Computed values

[r²SCAN+rVV10] isolated slab with 8 metal-atom layers built from bulk P42/nmc HfO2 in the (100) orientation, planes indexed using lattice constants 3.6, 3.6, 5.2 Å, after adsorption of 1 H2O on each face of the 37 Å² cell (remark: this method missed its lab check; it may have no barrier to the lower form; only metastable): surface energy γ (mean of both faces, relative to the crystal and free H2O at 0 K) = 0.94 J/m2